Computed values

With r²SCAN+rVV10, we obtain for HfO2:La (Pca2₁, 6.25% cation-site substitution, 1.56% of O sites vacant for charge balance) ((111) film, ε_xx = ε_yy = +3%, single SQS cell (Hf30La2O63)) a mean Born effective charge of La of 4.25 e, a mean Born effective charge of Hf of 5.18 e and a mean Born effective charge of O of -2.60 e.